Calculated properties

Calculations on a (0001) surface slab of In (≈14 Å thick, In → Ge substitution at the outermost In sites) with DFT-LDA yield a calculated energy band gap of 0.00 eV.

Calculations on a Cl_Br center in K2OsBr6 (potassium osmium bromide) (space group No. 225) (substitution level 1/24) with GGA-PBEsol yield a spin polarization near the Fermi level of -62.57 %, a net magnetic moment of the simulation cell (spin only) of 8 μ_B and a maximum spin magnetic moment on a single atom of 1.295 μ_B.